Calculated properties

* silicon in place of carbon close to where SiO2 meets the polar surfaces of the 4H polytype of SiC, in 4H-SiC, 3.8 Å from Si-face SiO2/4H-SiC(0001) interface 1, site coordinated by 4 Si: HSE06 (remark: one site in one model; one charge is only metastable; this method missed its lab check) E(+2/+1) − E_V in terms of the 4H-SiC valence band edge -0.28 eV, +2/+1 transition level below the CBM of 4H-SiC 3.42 eV, trap energy E_T − E_V for the +2/+1 transition, with respect to the a-SiO2 valence band 1.84 eV, depth of the (+2/+1) defect level below the conduction band edge of amorphous SiO2 5.63 eV
* interstitial hydrogen close to the interface of Al2O3 with the (0001) face of 4H-SiC, 4.9 Å into the amorphous Al2O3 from interface 1, the Si face, (0001), of 4H-SiC against Al2O3, bonded to 1 O at charge +1, bonded to 2 Al at charge -1: HSE06 (remark: one site in one model; its depth differs with its charge; this method missed its lab check) E(+1/-1) − E_V in terms of the 4H-SiC valence band edge 1.94 eV, +1/-1 transition level below the CBM of 4H-SiC 1.20 eV, trap energy E_T − E_V for the +1/-1 transition, with respect to the a-Al2O3 valence band 4.00 eV, depth of the (+1/-1) defect level below the conduction band edge of amorphous Al2O3 1.44 eV